DFT-r2SCAN gives monoclinic NaAl(AsO4)F [C2/c] an elastic constant (C11) of 161 GPa, an elastic constant (C12) of 63.2 GPa, an elastic constant (C13) of 57.1 GPa, an elastic constant (C22) of 259 GPa, an elastic constant (C23) of 61.6 GPa and an elastic constant (C33) of 195 GPa.
DFT-r2SCAN predicts that monoclinic Sr2InSn3 [Cm] has a calculated band gap with spin-orbit coupling of 0.00 eV.
r²SCAN+rVV10 predicts that C7H4Ag2O6S [P-1] has an electrons per atom (filled shells, Ag 4d) of 9.9, a band centre from the valence band top (filled shells, Ag 4d) of -1.82 eV, an electrons per atom (filled shells, H 1s) of 0.6, a band centre from the valence band top (filled shells, H 1s) of -6.63 eV, an electrons per atom (filled shells, C 2p) of 2.6 and a band centre from the valence band top (filled shells, C 2p) of -5.33 eV.
DFT-r2SCAN predicts that monoclinic TiIrZn2 [P21/m] has a states at the Fermi level of 0.37 per eV per atom.
DFT-r2SCAN predicts that Hf2Ge [I4/mcm] has a plasma frequency of 3.68 eV, a rms Fermi velocity of 5.02 ×10⁵ m/s, a resistivity times mean free path of 19.8 ×10⁻¹⁶ Ω m², a lowest plasma frequency of 2.88 eV, a highest plasma frequency of 4.90 eV and a resistivity times mean free path along best axis of 11.7 ×10⁻¹⁶ Ω m².
r²SCAN + spin-orbit coupling gives monoclinic CrRuRh4 [C2/m] a magnetic anisotropy constant of 0.64 MJ/m³, a magnetic anisotropy energy of 0.32 meV per magnetic atom and a spin magnetisation of 0.16 T.
DFT-r2SCAN gives orthorhombic LaRe2Si2 [Imma] (remark: metallic, and in good metals electrons carry most of the heat) a bulk over shear modulus of 1.45, a longitudinal sound speed of 5.31 km/s, a transverse sound speed of 3.19 km/s, a mean sound speed of 3.52 km/s, a Debye temperature of 396 K and a minimum lattice thermal conductivity of 0.93 W/(m K).
r²SCAN+rVV10 gives triclinic C16H13NO2 [P-1] a mean Bader charge (C) of 0.17 e, a mean Bader charge (H) of 0.06 e, a mean Bader charge (O) of -1.12 e and a mean Bader charge (N) of -1.21 e.
r²SCAN shifted to the HSE06 gap gives monoclinic KH3P2O6 [P21/c] an onset of direct absorption at 1 per μm of 7.43 eV, a calculated onset above band gap of 0.08 eV, an onset of direct absorption at 10 per μm of 7.53 eV, a direct absorption at 589 nm of 0.00 per μm and an efficiency of an ideal solar cell 0.5 μm thick by direct absorption of 0.0 %.
r²SCAN+U shifted to the HSE06 gap gives Na2InUBr8 [P2/m] a refractive index at 589 nm (along b) of 1.84, a refractive index at 589 nm (at 36° from a) of 1.86 and a refractive index at 589 nm (at 39° from c) of 1.94.
DFT-r2SCAN gives La2MnAlS6 [P21/c] a bulk modulus of 71 GPa.
DFT-r2SCAN gives Mg17RhZn11 [Cm] a nearest neighbours (Rh–Zn) of 2.54 Å, a nearest neighbours (Zn–Zn) of 2.57 Å, a nearest neighbours (Mg–Rh) of 2.74 Å, a nearest neighbours (Mg–Zn) of 2.76 Å and a nearest neighbours (Mg–Mg) of 2.90 Å.